| crystal | space group | system | method | result |
|---|---|---|---|---|
| GaIr4Mn3 | Pmmm | -0.8% biaxial strain parallel to (001) | HSE | near-Fermi-level density of states (DOS, window half-width ≈ 0.2 eV) 0.423 states/eV per atom; degree of spin polarisation around EF 37.56 %; maximum site-projected spin moment 3.918 μ_B |
| MgCu2HfTe4 | I-42m | - | r2SCANh | calculated energy gap 1.76 eV |